Simulation summary

formula; symmetry; method; remark; formation energy [eV per atom]
cubic Li2PtF6; Fm-3m; OFR2; -; -1.8
tetragonal AgYTe2; I-42d; DFT (PBEsol); -; -0.7
SrCu2Se4; I41/a; DFT (PBEsol); doubtful: it includes the strain energy of another functional's geometry; -0.5
InB4P3Sb2; R3m; rev-vdW-DF2; -; 0.2
trigonal MoCr3Al2C2; P3m1; DFT (PBEsol); -; -0.2
orthorhombic LiZr4In; Cmmm; HSE06 hybrid DFT; -; -0.1
triclinic C10H6Cl2AuI4N2; P-1; r2SCAN meta-GGA; doubtful: it includes the strain energy of another functional's geometry; 0.0
LaBi2O4Cl; P4/mmm; HSE06 hybrid DFT; -; -2.0